First-principles data

MgPbSSe (P-6m2), (11-20) surface, 6.0 Å film; hybrid DFT (HSE06); IP 5.27 eV